Simulation summary

* Rh [Fm3̄m, No. 225], isolated [110] nanowire with a diameter of 0.81 nm, made, 10 atoms per unit cell: RPBE on rescaled r2SCAN geometries (remark: functionals differ widely on its moments) DOS at EF 1.84 states/(eV atom)
* Mo3Al [Pm-3n], free-standing 0.75 nm thick (111) film, 11 atomic layers, both faces Al-terminated: PBEsol + non-self-consistent spin-orbit coupling on rescaled r2SCAN geometries DOS at EF 0.838 states/(eV atom)
* MoSi₂ [I4/mmm, No. 139], isolated [001] nanowire with a diameter of 1.28 nm, made, 75-atom Mo₂₅Si₅₀ repeat unit: RPBE on rescaled r2SCAN geometries (remark: functionals differ widely on its moments; its moments gain little, and may vanish with more k-points) DOS at EF 0.373 states/(eV atom)
* CoAl [Pm-3m], free-standing 0.96 nm diameter [100] nanowire, 18 atoms per repeat, as Al9Co9: RPBE on rescaled PBEsol geometries DOS at EF 0.535 states/(eV atom)
* CuAl₂ [I4/mcm, No. 140], randomly distributed Al vacancies, concentration 4% on the aluminum sublattice, 2.9 per 100 sites overall: LDA on PBEsol geometries DOS at EF 0.37 states/(eV atom)
* TiSi2 [Fddd], free-standing 1.07 nm thick (001) film, with a the shortest axis and c the longest, 5 atomic layers, with 5.1 N atoms/nm² adsorbed in an ordered layer on the top face: RPBE on rescaled r2SCAN geometries DOS at EF per conductor atom 0.497 states/(eV atom)
* TaP [I4₁md, No. 109], substrate-free layer, 0.66 nm thick, parallel to the (100) plane, thickness of 4 atomic planes: r2SCAN DOS at EF 0.429 states/(eV atom)
* Mo [Im3̄m, No. 229], isolated [110] nanowire with a diameter of 0.6 nm, made, 8 atoms per unit cell: PBEsol on rescaled r2SCAN geometries (remark: functionals differ widely on its moments) DOS at EF 2.66 states/(eV atom)
* ZrSi₂ [Cmcm, No. 63], O atoms randomly occupying interstitial sites, 11.8 defects per 100 lattice sites: PBEsol DOS at EF 0.27 states/(eV atom)
* RhSi [Pnma, No. 62], randomly distributed Si vacancies, concentration 6% on the silicon sublattice, 3.0 per 100 sites overall: PBEsol DOS at EF 0.38 states/(eV atom)
* Pd₂Si [P6̄2m, No. 189], substrate-free layer, 0.19 nm thick, parallel to the (0001) plane, 1 atomic layer, both faces Pd/Si-terminated and cut 1.75 Å above the next Pd/Si layer: PBEsol on rescaled r2SCAN geometries DOS at EF 0.589 states/(eV atom)
* a-Al₃Li, quenched from the melt: r2SCAN on PBEsol geometries (remark: a learned potential made the glass) DOS at EF 0.35 states/(eV atom), energy above the Pm-3m crystal 0.107 eV/atom
* IrAl [Pm3̄m, No. 221], substrate-free layer, 0.78 nm thick, parallel to the (111) plane, 9-layer slab, Al-terminated on both sides: PBEsol + non-self-consistent spin-orbit coupling on rescaled r2SCAN geometries DOS at EF 0.385 states/(eV atom)
* a-Ir₈₀O₂₀, quenched from the melt: PBEsol (remark: its elements have begun to separate, so it may depend on the cell's size; a learned potential made the glass) DOS at EF 0.95 states/(eV atom)
* Ru [P6₃/mmc, No. 194], B atoms randomly occupying interstitial sites, 12.0 defects per 100 lattice sites: r2SCAN on PBEsol geometries DOS at EF 0.78 states/(eV atom)
* Ta [Im3̄m, No. 229], substrate-free layer, 3.04 nm thick, parallel to the (110) plane, thickness of 13 atomic planes: RPBE on rescaled r2SCAN geometries (remark: a lower magnetic state may have been missed) DOS at EF 1.29 states/(eV atom)